crystal & space group & theory & remark & mixing energy relative to NbSnS4 and NbTiS4 in the C2/m structure [meV/atom] \\
\hline
triclinic Nb2TiSnS8 & P-1, triclinic & r²SCAN+D3(BJ) & doubtful: the cell and its end members may not have kept one structure & 33.18 \\